Computed values

LAK on r2SCAN geometries run on amorphous mixed oxide of indium, gallium and zinc in the atomic proportions 3:1:2, In atom (bonded to 6 O; 3.42 Å from the defect) at interstitial H (charge -1; as H on metal; nearest metals Ga at 1.6 Å, In at 2.2 Å, Zn at 3.2 Å, Zn at 3.3 Å and Zn at 3.3 Å) (remark: such values missed their lab check, which had only other elements; a learned potential made the glass; usually not the lowest form at this charge) finished: C_Q(¹¹⁵In) = -179 MHz
DFT-r2SCAN run on amorphous indium-zinc oxide (2:1 In:Zn), In atom (bonded to 5 O at 2.10 to 2.18 Å), pristine, quenched model 2 (remark: such values missed their lab check, which had only other elements; a learned potential made the glass) finished: C_Q(¹¹⁵In) = -108 MHz, EFG asymmetry parameter η = 0.59
LAK on r2SCAN geometries run on amorphous mixed oxide of indium, gallium and zinc in the atomic proportions 5:1:3, In atom (bonded to 6 O; 3.19 Å from the defect) at interstitial H (charge +1; as a hydroxyl; nearest metals In at 2.3 Å, In at 2.5 Å, In at 2.6 Å, Ga at 2.6 Å and In at 3.2 Å) (remark: such values missed their lab check, which had only other elements; a learned potential made the glass) finished: C_Q(¹¹⁵In) = -201 MHz
LAK on r2SCAN geometries run on amorphous indium-gallium oxide (3:1 In:Ga), In atom (bonded to 6 O; to 7 O without the defect; 2.49 Å from the defect) at interstitial H (charge +1; as a hydroxyl; nearest metals Ga at 2.4 Å, In at 2.5 Å, Ga at 2.5 Å, In at 2.5 Å and In at 2.6 Å) (remark: such values missed their lab check, which had only other elements; a learned potential made the glass; the structure isn't a minimum in HSE06) finished: C_Q(¹¹⁵In) = -234 MHz
DFT-r2SCAN run on melt-quenched amorphous InGaZnO4 (quench rate 3 K/ps), In atom (with a share of the trapped electrons; neighbours O at 2.09, 2.09 and 2.15 Å; nearest metal Ga at 2.62 Å; 3.93 Å from the defect) at interstitial H (charge -1; as a hydroxyl; nearest metals Ga at 2.2 Å, In at 2.5 Å, Zn at 2.6 Å, Ga at 2.7 Å and Ga at 2.8 Å) (remark: such values missed their lab check, which had only other elements; a learned potential made the glass; it may ionize in a larger cell; metals trap two of the electrons, and in HSE06 such forms are almost never as stable as charge +1; includes a lasting rearrangement of the glass) finished: C_Q(¹¹⁵In) = -302 MHz, EFG asymmetry parameter η = 0.79
DFT-r2SCAN run on amorphous In-Ga-Zn oxide (In:Ga:Zn = 3:1:1), In atom (bonded to 7 O at 2.20 to 2.55 Å), defect-free, quenched sample 2 (remark: such values missed their lab check, which had only other elements; a learned potential made the glass) finished: C_Q(¹¹⁵In) = 160 MHz, EFG asymmetry parameter η = 0.83
DFT-r2SCAN run on amorphous indium-zinc oxide (1:5 In:Zn), In atom (bonded to 5 O at 2.06 to 2.54 Å), pristine, quenched model 2 (remark: such values missed their lab check, which had only other elements; a learned potential made the glass) finished: C_Q(¹¹⁵In) = 116 MHz, EFG asymmetry parameter η = 0.78
DFT-r2SCAN run on amorphous indium-zinc oxide (5:1 In:Zn), In atom (with a share of the trapped electrons; neighbours O at 2.16, 2.22, 2.26, 2.26 and 2.34 Å; nearest metal Zn at 3.12 Å; 5.85 Å from the defect) at interstitial H (charge -1; as a hydroxyl; nearest metals In at 2.6 Å, In at 2.7 Å, In at 2.8 Å, In at 2.9 Å and In at 2.9 Å) (remark: such values missed their lab check, which had only other elements; a learned potential made the glass; it may ionize in a larger cell; metals trap two of the electrons, and in HSE06 such forms are almost never as stable as charge +1; includes a lasting rearrangement of the glass) finished: C_Q(¹¹⁵In) = -109 MHz, EFG asymmetry parameter η = 0.56
LAK on r2SCAN geometries run on amorphous In-Ga-Zn oxide (In:Ga:Zn = 2:1:1), In atom (bonded to 5 O; 3.68 Å from the defect) at an O vacancy holding one H (charge -1; as H on metal; the missing O was bonded to 3 In and 1 Ga; nearest metals In at 1.8 Å, In at 2.4 Å, Ga at 2.6 Å, In at 3.5 Å and In at 3.6 Å) (remark: such values missed their lab check, which had only other elements; a learned potential made the glass; it may ionize in a larger cell; metals trap two of the electrons, and in HSE06 such forms are almost never as stable as charge +1; includes a lasting rearrangement of the glass) finished: C_Q(¹¹⁵In) = -86 MHz
LAK on r2SCAN geometries run on amorphous mixed oxide of indium, gallium and zinc in the atomic proportions 4:1:1, In atom (with a share of the trapped electrons; neighbours O at 2.07, 2.21, 2.21, 2.38 and 2.42 Å; nearest metal Ga at 2.86 Å; 1.81 Å from the defect) at an O vacancy holding one H (charge -1; as H on metal; the missing O was bonded to 4 In; nearest metals Ga at 1.7 Å, In at 1.7 Å, In at 1.8 Å, In at 3.2 Å and Zn at 3.6 Å) (remark: such values missed their lab check, which had only other elements; a learned potential made the glass; it may ionize in a larger cell; metals trap two of the electrons, and in HSE06 such forms are almost never as stable as charge +1; the sign means little, as η is near 1) finished: C_Q(¹¹⁵In) = -129 MHz, EFG asymmetry parameter η = 0.87
LAK on r2SCAN geometries run on amorphous indium-zinc oxide (1:1 In:Zn), In atom (bonded to 5 O; 3.95 Å from the defect) at interstitial H (charge -1; as a hydroxyl; nearest metals Zn at 2.5 Å, Zn at 2.6 Å, Zn at 2.7 Å, In at 2.8 Å and Zn at 3.0 Å) (remark: such values missed their lab check, which had only other elements; a learned potential made the glass; it may ionize in a larger cell; metals trap two of the electrons, and in HSE06 such forms are almost never as stable as charge +1; includes a lasting rearrangement of the glass) finished: C_Q(¹¹⁵In) = -200 MHz
HSE06 on r2SCAN geometries run on amorphous In2O3, In atom (bonded to 6 O; to 5 O without the defect; 3.65 Å from the defect) at an O vacancy holding two H (charge 0; as two H on metals; the missing O was bonded to 4 In; nearest metals In at 1.8 Å, In at 2.4 Å, In at 2.5 Å, In at 3.1 Å and In at 3.7 Å) (remark: such values missed their lab check, which had only other elements; a learned potential made the glass) finished: C_Q(¹¹⁵In) = -323 MHz
DFT-r2SCAN run on amorphous indium-gallium oxide (1:1 In:Ga), In atom (bonded to 5 O; 3.92 Å from the defect) at an O vacancy holding one H (charge +1; as H on metal; the missing O was bonded to 1 In and 3 Ga; nearest metals Ga at 1.8 Å, In at 2.0 Å, Ga at 2.5 Å, Ga at 2.7 Å and Ga at 3.0 Å) (remark: such values missed their lab check, which had only other elements; a learned potential made the glass) finished: C_Q(¹¹⁵In) = 315 MHz, EFG asymmetry parameter η = 0.64
HSE06 on r2SCAN geometries run on amorphous mixed oxide of indium, gallium and zinc in the atomic proportions 4:2:3, In atom (bonded to 6 O; 2.50 Å from the defect) at interstitial H (charge -1; as a hydroxyl; nearest metals In at 2.4 Å, In at 2.5 Å, Ga at 2.9 Å, Ga at 2.9 Å and In at 3.1 Å) (remark: such values missed their lab check, which had only other elements; a learned potential made the glass; it may ionize in a larger cell; metals trap two of the electrons, and in HSE06 such forms are almost never as stable as charge +1; includes a lasting rearrangement of the glass) finished: C_Q(¹¹⁵In) = 190 MHz
LAK on r2SCAN geometries run on amorphous mixed oxide of indium, gallium and zinc in the atomic proportions 10:1:1, In atom (bonded to 5 O; 3.64 Å from the defect) at interstitial H (charge -1; as a hydroxyl; nearest metals In at 2.6 Å, Ga at 2.6 Å, Ga at 2.8 Å, In at 2.8 Å and In at 3.1 Å) (remark: such values missed their lab check, which had only other elements; a learned potential made the glass; it may ionize in a larger cell; metals trap two of the electrons, and in HSE06 such forms are almost never as stable as charge +1; includes a lasting rearrangement of the glass) finished: C_Q(¹¹⁵In) = -325 MHz
HSE06 on r2SCAN geometries run on amorphous In-Ga-Zn oxide (In:Ga:Zn = 2:1:2), In atom (bonded to 6 O; 2.65 Å from the defect) at an O vacancy holding one H (charge +1; as H on metal; the missing O was bonded to 1 In and 2 Ga; nearest metals Ga at 2.1 Å, Ga at 2.4 Å, In at 2.7 Å, Zn at 3.2 Å and Zn at 3.2 Å) (remark: such values missed their lab check, which had only other elements; a learned potential made the glass) finished: C_Q(¹¹⁵In) = -277 MHz